Simulation summary

- glassy InGaZnO4, O atom (bonded to 1 In, 1 Ga and 2 Zn; 3.52 Å from the defect) at an O vacancy (charge 0; the missing O was bonded to 2 In and 1 Zn; nearest metals Zn at 1.7 Å, In at 1.8 Å, In at 2.2 Å, Zn at 2.7 Å and Zn at 3.1 Å): r²SCAN (remark: such values missed their lab check; a learned potential made the glass) ¹⁷O QCC (C_Q) -2.83 MHz, electric field gradient asymmetry parameter 0.82